Simulation summary

Calculations on substitutional Sn on an In site with added F near the amorphous HfO2/amorphous In2O3 interface (depth in a-In2O3 = 0.3 Å, relative to interface 1) with HISS (remark: one site in one model; a metastable level in HSE06; its depth differs with its charge; the same calculation in HSE06 missed its lab check) yield a (+1/0) charge transition level above the VBM of amorphous In2O3 of 1.04 eV.